First-principles data

Co₂GeIrNi₃Si₅ (space group Pmm2) | r2SCAN | average distance between Ir and its 6 nearest neighbours 2.496 Å